DFT results

- In₂IrLa in Cmcm, orthorhombic, at the r2SCAN equilibrium geometry, lattice constants ordered a < c < b: LAK G/A (ballistic) across (111) 0.404 ×10¹⁵ S/m²
- RuSiTi in Ima2, orthorhombic, at the r2SCAN equilibrium geometry, lattice constants ordered c < a < b: LAK G/A (ballistic) across (111) 0.230 ×10¹⁵ S/m²
- ε-InNi, r2SCAN-relaxed structure: r2SCAN G/A (ballistic) across (0001) 0.915 ×10¹⁵ S/m², G/A (ballistic) across (101̄0) 0.324 ×10¹⁵ S/m², G/A (ballistic) across (112̄0) 0.326 ×10¹⁵ S/m², G/A (ballistic) across (101̄1) 0.709 ×10¹⁵ S/m²
- A15 Mo₃Os in Pm3̄n, cubic, r2SCAN-relaxed structure: HSE06 G/A (ballistic) across (001) 0.821 ×10¹⁵ S/m², G/A (ballistic) across (110) 0.860 ×10¹⁵ S/m², G/A (ballistic) across (111) 0.888 ×10¹⁵ S/m²
- Y3Ru in Pnma, r2SCAN structure, axes c < a < b: r2SCAN + SOC G/A (ballistic) across (001) 0.216 ×10¹⁵ S/m², G/A (ballistic) across (100) 0.174 ×10¹⁵ S/m², G/A (ballistic) across (010) 0.216 ×10¹⁵ S/m², G/A (ballistic) across (110) 0.189 ×10¹⁵ S/m², G/A (ballistic) across (101) 0.200 ×10¹⁵ S/m², G/A (ballistic) across (011) 0.213 ×10¹⁵ S/m²
- Li2AgIn in F-43m, r2SCAN structure: LAK G/A (ballistic) across (001) 0.780 ×10¹⁵ S/m², G/A (ballistic) across (110) 0.759 ×10¹⁵ S/m², G/A (ballistic) across (111) 0.784 ×10¹⁵ S/m²
- B₂LuRu₃ in P6/mmm, hexagonal: HSE06 (remark: not checked against measurements; the lattice has imaginary phonons at 295 K in one or more functionals; this method has a lower state, which isn't used) G/A (ballistic) across (0001) 0.892 ×10¹⁵ S/m², G/A (ballistic) across (101̄0) 0.624 ×10¹⁵ S/m², G/A (ballistic) across (112̄0) 0.636 ×10¹⁵ S/m², G/A (ballistic) across (101̄1) 0.817 ×10¹⁵ S/m², average Sharvin conductance per unit area over all plane orientations 0.725 ×10¹⁵ S/m²
- Li₂MgTl in Fm3̄m, cubic, r2SCAN-relaxed structure: r2SCAN G/A (ballistic) across (001) 0.628 ×10¹⁵ S/m², G/A (ballistic) across (110) 0.651 ×10¹⁵ S/m², G/A (ballistic) across (111) 0.666 ×10¹⁵ S/m²
- GeHfMo in Pnma, orthorhombic, geometry optimized at the r²SCAN level, axis convention b < a < c: HSE06 G/A (ballistic) across (001) 0.321 ×10¹⁵ S/m², G/A (ballistic) across (100) 0.303 ×10¹⁵ S/m², G/A (ballistic) across (010) 0.264 ×10¹⁵ S/m², G/A (ballistic) across (110) 0.278 ×10¹⁵ S/m², G/A (ballistic) across (101) 0.305 ×10¹⁵ S/m², G/A (ballistic) across (011) 0.271 ×10¹⁵ S/m²
- tetragonal NbRu, r2SCAN-relaxed structure: PBEsol (remark: the lattice has imaginary phonons at 295 K in one or more functionals) G/A (ballistic) across (001) 1.46 ×10¹⁵ S/m², G/A (ballistic) across (100) 1.31 ×10¹⁵ S/m², G/A (ballistic) across (110) 1.30 ×10¹⁵ S/m², G/A (ballistic) across (101) 1.47 ×10¹⁵ S/m², G/A (ballistic) across (111) 1.44 ×10¹⁵ S/m²
- C14 Be₂Mo in P6₃/mmc, hexagonal, r2SCAN-relaxed structure: r2SCAN + SOC G/A (ballistic) across (0001) 0.570 ×10¹⁵ S/m², G/A (ballistic) across (101̄0) 0.415 ×10¹⁵ S/m², G/A (ballistic) across (112̄0) 0.424 ×10¹⁵ S/m², G/A (ballistic) across (101̄1) 0.453 ×10¹⁵ S/m²
- RbAu3Ga2 in Pnma, r2SCAN structure, axes b < c < a: r2SCAN G/A (ballistic) across (111) 0.267 ×10¹⁵ S/m²
- SrNi2Ge2 in I4/mmm, r2SCAN structure: HSE06 G/A (ballistic) across (001) 0.539 ×10¹⁵ S/m², G/A (ballistic) across (100) 0.770 ×10¹⁵ S/m², G/A (ballistic) across (110) 0.731 ×10¹⁵ S/m², G/A (ballistic) across (101) 0.772 ×10¹⁵ S/m², G/A (ballistic) across (111) 0.734 ×10¹⁵ S/m²
- Ge₄Hf₃Ni₄ in Immm, orthorhombic, relaxed using the r2SCAN functional, a the shortest axis and c the longest: HSE06 G/A (ballistic) across (111) 0.243 ×10¹⁵ S/m²
- YZnGe in P63/mmc, r2SCAN structure: r2SCAN + SOC G/A (ballistic) across (0001) 0.131 ×10¹⁵ S/m², G/A (ballistic) across (101̄0) 0.205 ×10¹⁵ S/m², G/A (ballistic) across (112̄0) 0.203 ×10¹⁵ S/m², G/A (ballistic) across (101̄1) 0.204 ×10¹⁵ S/m²
- LaPt in Cmcm, orthorhombic: r2SCAN (remark: not checked against measurements) G/A (ballistic) across (001) 0.796 ×10¹⁵ S/m², G/A (ballistic) across (100) 0.626 ×10¹⁵ S/m², G/A (ballistic) across (010) 0.550 ×10¹⁵ S/m², G/A (ballistic) across (110) 0.636 ×10¹⁵ S/m², G/A (ballistic) across (101) 0.741 ×10¹⁵ S/m², G/A (ballistic) across (011) 0.762 ×10¹⁵ S/m²